We ran r2SCAN+rVV10 on titanium-doped ZrO2 in the polar Pca2_1 phase, Ti on 12.5% of cation sites (film orientation (001), biaxial strain 0%, one Zr28Ti4O64 SQS, switching path: uniform, polar ↔ spacer layer swap) (remark: not checked against measurements) and found that its polarisation switching barrier is 29.5 meV per formula unit, its energy offset of the reversed-polarization state from the starting state, without dopant migration is -0.4 meV per formula unit and its P_s along c (ΔP/2) is 49.5 μC/cm².

When the polar Pca2₁ phase of Hf0.5Zr0.5O2 with 3.12 cat.% Ba and compensating vacancies on 1.56% of O sites ((001) film under -3% biaxial strain, one quasirandom Zr16Hf15BaO63 supercell, lowest of the unconstrained polarization-reversal paths found, 32 f.u. reversed) is calculated with GGA-PBEsol (remark: not checked against measurements; the path passes a structure below both polar states), the polarisation switching barrier is 23.4 meV per formula unit.

When polar orthorhombic (Pca21) HfO2 with Sn on 6.25% of the cation sites ((001) film at 0% biaxial strain, one quasi-random Hf30Sn2O64 cell, uniform polarization reversal with oxygen crossing the cation planes, through Pbcm) is calculated with r2SCAN+rVV10 (remark: not checked against measurements), the polarisation switching barrier is 168.2 meV per formula unit, the energy offset of the reversed-polarization state from the starting state, without dopant migration is 0.2 meV per formula unit and the P_s along c (ΔP/2) is 69.5 μC/cm².

We ran GGA-PBEsol on non-centrosymmetric orthorhombic Pca21 ZrO2 with Se on 1.56% of the anion positions (unstressed, Zr32O63Se simulation cell, polarization switching of 32 f.u. along the lowest unconstrained path identified) (remark: not checked against measurements) and found that its polarisation switching barrier is 34.7 meV per formula unit.

When wurtzite GaN with Li on 8.33% of the cation sites and Ta on 8.33% of the cation sites (stress-free, one quasi-random Ga40Li4Ta4N48 cell, uniform polarization reversal through the layered hexagonal structure) is calculated with r²SCAN (remark: not checked against measurements), the polarisation switching barrier is 278.3 meV per formula unit, the energy offset of the reversed-polarization state from the starting state, without dopant migration is -5.9 meV per formula unit and the P_s along c (ΔP/2) is 122.0 μC/cm².

When Y,Mo-codoped polar orthorhombic Hf0.5Zr0.5O2 (Pca2₁) with 12.5% Y and 6.25% Mo on the cation sites (zero external stress, single Hf13Zr13Y4Mo2O64 SQS cell, concerted ferroelectric switching via tetragonal geometry) is calculated with GGA-PBEsol (remark: not checked against measurements; the tetragonal structure is distorted), the polarisation switching barrier is 26.9 meV per formula unit, the energy offset of the reversed-polarization state from the starting state, without dopant migration is 3.3 meV per formula unit and the P_s along c (ΔP/2) is 48.7 μC/cm².

When ZrO2, polar orthorhombic Pca21 structure, O sublattice 3.12% vacant with no charge compensation ((111) film, 0% biaxial, Zr32O62 cell, uniform switching via Pbcm (O across cation planes)) is calculated with r²SCAN (remark: not checked against measurements), the polarisation switching barrier is 131.5 meV per formula unit, the energy offset of the reversed-polarization state from the starting state, without dopant migration is 2.0 meV per formula unit and the P_s along c (ΔP/2) is 65.9 μC/cm².

We ran r²SCAN on wurtzite GaN doped with 33.3% Gd on the cation sites ((0001) film under -3% biaxial strain, one quasirandom Ga32Gd16N48 supercell, lowest of the unconstrained polarization-reversal paths found, 48 f.u. reversed) (remark: not checked against measurements) and found that its polarisation switching barrier is 39.3 meV per formula unit.

When polar orthorhombic (Pca21) HfO2 with Gd on 12.5% of the cation sites and compensating vacancies on 3.12% of the O sites ((111) film at -2% biaxial strain, one quasi-random Hf28Gd4O62 cell, uniform polarization reversal with oxygen crossing the cation planes, through Pbcm) is calculated with GGA-PBEsol (remark: not checked against measurements), the polarisation switching barrier is 176.8 meV per formula unit, the energy offset of the reversed-polarization state from the starting state, without dopant migration is 26.2 meV per formula unit and the P_s along c (ΔP/2) is 72.2 μC/cm².

When wurtzite AlN co-doped with Mg (8.33% of cation sites) and Zr (8.33% of cation sites) ((0001) film under -3% biaxial strain, one quasirandom Al40Mg4Zr4N48 supercell, lowest of the unconstrained polarization-reversal paths found, 48 f.u. reversed) is calculated with GGA-PBEsol (remark: not checked against measurements), the polarisation switching barrier is 88.8 meV per formula unit.

We ran HSE06 on r2SCAN+rVV10 geometries on wurtzite AlN with Mg on 16.7% of the cation sites and Hf on 16.7% of the cation sites ((0001) film at +3% biaxial strain, one quasi-random Al32Mg8Hf8N48 cell, lowest unconstrained path found for polarization reversal in 48 formula units) (remark: not checked against measurements) and found that its polarisation switching barrier is 46.0 meV per formula unit.

When wurtzite AlN co-doped with Zn (8.33% of cation sites) and Zr (8.33% of cation sites) (film orientation (0001), biaxial strain -2%, one Al40Zn4Zr4N48 SQS, switching path: uniform, via layered hexagonal) is calculated with r2SCAN+rVV10 (remark: not checked against measurements), the polarisation switching barrier is 504.9 meV per formula unit, the energy offset of the reversed-polarization state from the starting state, without dopant migration is 3.9 meV per formula unit and the P_s along c (ΔP/2) is 135.8 μC/cm².

When orthorhombic Pca2_1 ZrO2:Sc (6.25% of cation sites) with compensating vacancies on 1.56% and additional uncompensated vacancies on 3.12% of the O sites (σ = 0, Zr30Sc2O61 SQS (one configuration), lowest path found for P reversal of 32 f.u., no constraint on the path) is calculated with r2SCAN+rVV10 (remark: not checked against measurements; may be too high; the saddle is unconfirmed; its saddle is one of uniform reversal; a path that begins at a vacancy wasn't tried), the polarisation switching barrier is 27.3 meV per formula unit.

When wurtzite GaN co-doped with Zn (16.7% of cation sites) and Zr (16.7% of cation sites) (film orientation (0001), biaxial strain -2%, one Ga32Zn8Zr8N48 SQS, switching path: uniform, via layered hexagonal) is calculated with DFT-LDA (remark: not checked against measurements), the polarisation switching barrier is 457.6 meV per formula unit, the energy offset of the reversed-polarization state from the starting state, without dopant migration is -4.4 meV per formula unit and the P_s along c (ΔP/2) is 133.7 μC/cm².

We ran GGA-PBEsol on Ti-doped wurtzite ZnO with Ti on 4.17% of cation sites and charge-compensating vacancies on 4.17% of cation sites (σ = 0, Zn44Ti2O48 SQS (one configuration), lowest path found for P reversal of 48 f.u., no constraint on the path) (remark: not checked against measurements) and found that its polarisation switching barrier is 39.4 meV per formula unit.

When the polar Pca2₁ phase of Hf0.5Zr0.5O2 with 3.12 cat.% Be and compensating vacancies on 1.56% of O sites ((001) film under -2% biaxial strain, one quasirandom Zr16Hf15BeO63 supercell, lowest of the unconstrained polarization-reversal paths found, 32 f.u. reversed) is calculated with GGA-PBEsol (remark: not checked against measurements), the polarisation switching barrier is 25.3 meV per formula unit.

When ZrO2, polar orthorhombic Pca21 structure, O sublattice 1.56% vacant with no charge compensation ((111) film, biaxial strain of +2%, Zr32O63 cell, uniform switching where the spacer layers take over the polar role and vice versa) is calculated with r2SCAN+rVV10 (remark: not checked against measurements), the polarisation switching barrier is 29.7 meV per formula unit, the energy offset of the reversed-polarization state from the starting state, without dopant migration is 8.4 meV per formula unit, the P_s along c (ΔP/2) is 48.2 μC/cm² and the P_s along the film normal is 27.5 μC/cm².

We ran r²SCAN on Zn,W-codoped polar orthorhombic Hf0.5Zr0.5O2 (Pca2₁) with 3.12% Zn and 3.12% W on the cation sites (σ = 0, Hf15Zr15ZnWO64 SQS (one configuration), lowest path found for P reversal of 32 f.u., no constraint on the path) (remark: not checked against measurements) and found that its polarisation switching barrier is 38.4 meV per formula unit.

We ran r²SCAN on Hf-doped wurtzite Al0.75Sc0.25N with Hf on 6.25% of cation sites and charge-compensating vacancies on 2.08% of cation sites (film orientation (0001), biaxial strain 0%, one Al32Sc12Hf3N48 SQS, switching path: uniform, via layered hexagonal) (remark: not checked against measurements) and found that its polarisation switching barrier is 207.7 meV per formula unit, its energy offset of the reversed-polarization state from the starting state, without dopant migration is 9.0 meV per formula unit and its P_s along c (ΔP/2) is 102.6 μC/cm².

We ran r²SCAN on Pca2₁ ZrO2:N (3.12% anion-site substitution, 1.56% of O sites vacant for charge compensation) ((111) film, 0% biaxial, Zr32O61N2 cell, uniform switching via Pbcm (O across cation planes)) (remark: not checked against measurements) and found that its polarisation switching barrier is 157.3 meV per formula unit, its energy offset of the reversed-polarization state from the starting state, without dopant migration is 18.4 meV per formula unit and its P_s along c (ΔP/2) is 67.6 μC/cm².

When wurtzite AlN co-doped with Ca (8.33% of cation sites) and Hf (8.33% of cation sites) ((0001) film under +3% biaxial strain, one quasirandom Al40Ca4Hf4N48 supercell, lowest of the unconstrained polarization-reversal paths found, 48 f.u. reversed) is calculated with r²SCAN (remark: not checked against measurements), the polarisation switching barrier is 58.5 meV per formula unit.

We ran GGA-PBEsol on Sr,Nb-codoped polar orthorhombic HfO2 (Pca2₁) with 6.25% Sr and 12.5% Nb on the cation sites (σ = 0, Hf26Nb4Sr2O64 SQS (one configuration), lowest path found for P reversal of 32 f.u., no constraint on the path) (remark: not checked against measurements) and found that its polarisation switching barrier is 28.2 meV per formula unit.

We ran DFT-LDA on polar orthorhombic (Pca21) Hf0.25Zr0.75O2 with La on 6.25% of the cation sites and compensating vacancies on 1.56% of the O sites (stress-free, one quasi-random Zr23Hf7La2O63 cell, lowest unconstrained path found for polarization reversal in 32 formula units) (remark: not checked against measurements) and found that its polarisation switching barrier is 28.7 meV per formula unit.

We ran DFT-LDA on wurtzite BeO doped with 8.33% Zn on the cation sites (zero stress, single Be44Zn4O48 SQS, homogeneous polarization switching via the nonpolar h-BN-like phase) (remark: not checked against measurements) and found that its polarisation switching barrier is 311.7 meV per formula unit and its energy offset of the reversed-polarization state from the starting state, without dopant migration is 0.1 meV per formula unit.